Computed values

Formula & System & Method & Remark & ε(+/0) − E$_v$ [eV] & dε(+1/0)/dP, referenced to the VBM [meV/GPa] & Pressure coefficient of the (+1/0) transition level relative to the conduction band, as depth below the CBM [meV/GPa] \\
\hline
α-quartz SiO$_2$ & lithium in an interstitial position neighboring substitutional gallium on the silicon site, global-minimum configuration found for each charge state & DD-r2SCAN & not checked against measurements & 2.10 & 19 & 110 \\